CoPt2Ni (R-3m), (11-20) surface, 4.0 Å film / GGA-PBEsol / total magnetic moment per atom 0.97 μ_B/atom
ScAg2Sb (P4/mmm), Ta substituting for Sc, 1 in 8 / GGA-PBEsol (remark: doubtful) / substitutional energy 2.42 eV
LuScInF7 (Immm) / GGA-PBEsol / median optical transition energy 8.563 eV / Sc2InF7–Lu2InF7 mixing energy (Cmmm endmembers as reference) 1.185 meV/atom
NiBi2PtO6 (R3), neutral missing oxygen atom (3-fold site), 30-atom host supercell / r²SCAN / M_tot per cell 6 Bohr magnetons / maximum local spin moment 1.629 Bohr magnetons